| Compound | System | Functional | Magnetic moment summed over the atomic spheres of the WCl at 181.91 fs [μ_B] | Magnetic moment summed over the atomic spheres of the WCl at 217.63 fs [μ_B] | Magnetic moment summed over the atomic spheres of the WCl at 257.82 fs [μ_B] | Magnetic moment summed over the atomic spheres of the WCl at 311.41 fs [μ_B] |
|---|---|---|---|---|---|---|
| Cl-modified W(110) (10.6 Cl nm⁻² added to the bare surface) | recoil ejection of WCl from the surface, WCl group with 10 W–W bonds to the solid and its W at 2.38 Å below the outermost atom, launched as a whole with 10.86 eV along the outward normal, 0.85 nm² surface cell, T = 0 K, single trajectory | r²SCAN molecular dynamics | 2.73 | 3.30 | 3.51 | 3.66 |